First-principles data

Compound  System  Method  Volume [Å³/atom]
rutile PdO₂  P = 2 GPa  PBE  11.1